Computed values

Within DD-RSH-CAM, Te on Sb's site in AlSb (space group F-43m) is found to have a nearest-neighbour distance d$_{NN}$ of Te (neighbour: Al), charge -1 of 2.69 Å and a displacement of Te from the lattice site in charge state -1 of 0.25 Å.